Computed values

| Formula | Symmetry | Theory | Result |
|---|---|---|---|
| monoclinic NiLuF6 | C2/m, #12 | r²SCAN+U | spin splitting between the valence band edges 0.81 eV; CBM offset between the two spin channels 1.61 eV |
| orthorhombic ordered Ba0.5Sr0.5RhIn2 | Amm2, #38 | r²SCAN | mean Bader effective charge Q_B of Ba 1.15 e; mean Bader effective charge Q_B of Sr 1.36 e; mean Bader effective charge Q_B of Rh -1.13 e; mean Bader effective charge Q_B of In -0.06 e |
| SnTaF7 | P21/m | r²SCAN | in-plane electron effective mass 6.5 m0; density-of-states mass of conduction electrons 13 m0; effective density of states at the conduction band edge at room temperature 1.1e+21 cm⁻³; energy difference between the first and second conduction bands 0.00 eV; hole effective mass m_h* 5.1 m0; in-plane m_h* 5.0 m0 |
| tetragonal NiCo2La4 | I-42d, #122 | r²SCAN | N(E_F) 0.33 per eV per atom |
| Bi3SbS6 | P21/m | r²SCAN+rVV10 shifted to the HSE06 gap | computed blueshift of the absorption onset from the bandgap 0.21 eV; energy at which direct absorption first reaches 10 per micrometre 2.31 eV; 589 nm absorption coefficient due to k-conserving transitions 4.4 per μm; limiting efficiency of a 0.5-micrometre-thick solar cell based on the direct absorption spectrum 24.8 % |
| LaBiF6 | Amm2 | r²SCAN | conduction-band effective mass along c 0.81 m0; m_e* along b 0.85 m0; electron effective mass along a 6.0 m0 |
| TlUTe2Cl | P21/m | r²SCAN+rVV10 | effective mass of electrons 5.80 m0 |
| monoclinic Cr2AlTl2S6 | C2/m, #12 | r²SCAN | net magnetization 0.49 μB/atom |
| monoclinic PuFr5O6 | C2/m, #12 | r²SCAN+rVV10 | distance between the nearest plutonium and oxygen atoms 2.01 Å; distance between the nearest francium and oxygen atoms 2.94 Å |
| Sr3P2O2S6 | P-3m1 | r²SCAN | in-plane (ab) hole effective mass 0.54 m0; hole effective mass along the c axis 11 m0 |
| Sc8Sb | I4/mmm | r²SCAN | N(E_F) 1.13 per eV per atom |
| tetragonal PtIr5Mg2B2 | P4/mbm, #127 | r²SCAN | plasma energy 3.92 eV; RMS Fermi velocity 3.76 ×10⁵ m/s; λ × ρ_0 13.6 ×10⁻¹⁶ Ω m²; min. plasma freq. 2.64 eV; plasma frequency along the direction where it is highest 5.66 eV; ρ_0λ along the best axis 6.78 ×10⁻¹⁶ Ω m² |
| Na3Tl3FeO8 | C2/m | r²SCAN | formation enthalpy -1.22 eV atom⁻¹ |
| monoclinic C3H8INO2 | P21/c, #14 | r²SCAN+rVV10 | mean Bader effective charge Q_B of C 0.66 e; mean Bader effective charge Q_B of H 0.29 e; mean Bader effective charge Q_B of O -1.23 e; mean Bader effective charge Q_B of N -1.14 e; mean Bader effective charge Q_B of I -0.70 e |
| triclinic C7H12ClCuN5O6 | P-1, #2 | HSE | size of the largest magnetic moment inside any copper atomic sphere 0.71 μB |
| orthorhombic CuPt2Sr2 | Immm, #71 | r²SCAN | second-order elastic constant C44 24.5 GPa; second-order elastic constant C55 22.8 GPa; second-order elastic constant C66 47.7 GPa |
| monoclinic TaCoSrO5 | C2/c, #15 | r²SCAN+U | mean Co spin moment together with the spin it induces in its surroundings 4 μB |
| orthorhombic Zn2AgCl5 | Cmcm, #63 | r²SCAN+rVV10 | energy above the hull (EAH) 70 meV/atom; cohesion energy 2.80 eV atom⁻¹; mass density 3.36 g cm⁻³ |
| triclinic C7H7NO3 | P-1, #2 | r²SCAN+rVV10 | N 2p orbital occupancy per atom 3.5; normalized first moment of the occupied N 2p projected density of states about the VBM -5.84 eV |
| orthorhombic CrLaC2 | Amm2, #38 | r²SCAN | shear elastic modulus 62.8 GPa; tensile modulus 162 GPa; Poisson's coefficient ν 0.29; mass density 6.04 g cm⁻³; bulk modulus B 125 GPa; elastic anisotropy (universal index) 0.44 |
| monoclinic Sn4Ag2Sc3 | C2/m, #12 | r²SCAN | Sn 5p orbital occupancy per atom 3.1; mean energy of the filled tin 5p states measured from the Fermi level -2.41 eV |
| Ca2CrMoO6 | P21/c | r²SCAN+U | distance between the nearest molybdenum and oxygen atoms 1.92 Å; distance between the nearest chromium and oxygen atoms 1.97 Å; distance between the nearest calcium and oxygen atoms 2.31 Å |
| orthorhombic BeN6O14 | Fdd2, #43 | HSE | computed bandgap 3.17 eV |
| tetragonal BiSn3Pt12 | P4/mmm, #123 | r²SCAN | computed bandgap 0.00 eV |
| hexagonal CuY3SiSe7 | P63, #173 | r²SCAN shifted to the HSE06 gap | static index of refraction (electronic only) 2.75; clamped-ion dielectric permittivity ε(∞) 7.56; refractive index at 589 nm 2.98; optical anisotropy Δn in the long-wavelength limit 0.069; 589 nm birefringence 0.108; energy at which direct absorption first reaches 1 per micrometre 2.91 eV |
| tetragonal Ga2AuNiBa | P4/nmm, #129 | r²SCAN | computed E_g (with SOC) 0.00 eV |
| monoclinic ZnCuP2O7 | C2, #5 | r²SCAN | hole effective mass at 8° from [10−1] 5.0 m0; m_h at 21° to the (001) plane normal 19 m0; effective mass of holes in the b direction 21 m0 |
| tetragonal TlCdAg2Mg2Sc2 | P-4m2, #115 | r²SCAN | bare intraband plasma frequency ħω_p 4.48 eV; minimum unscreened plasma energy over polarizations 4.33 eV; energy of the lowest-lying plasmon 11.44 eV; plasmonic FOM (−Re ε/Im ε) at 633 nm 0.22; absorptance averaged over the solar spectrum in the opaque limit 42 %; luminous transmittance T_lum for a 10 nm thin film 40 % |
| MgZr2Ni9 | P4/mmm | r²SCAN | plasma energy 2.93 eV; RMS Fermi velocity 3.31 ×10⁵ m/s; λ × ρ_0 24.1 ×10⁻¹⁶ Ω m²; min. plasma freq. 2.42 eV; plasma frequency along the direction where it is highest 3.16 eV; ρ_0λ along the best axis 20.6 ×10⁻¹⁶ Ω m² |
| tetragonal Sn2IrRhBa | P4/nmm, #129 | HSE | computed bandgap 0.00 eV |
| CuAlCr4S8 | F-43m | r²SCAN + spin-orbit coupling | magnetocrystalline anisotropy K -0.050 MJ/m³; magnetic anisotropy ΔE -0.019 meV per magnetic atom |
| tetragonal InCuCl4 | I-4, #82 | HSE | computed minimum vertical gap between the valence and conduction bands 2.89 eV; computed E_g (with SOC) 2.83 eV |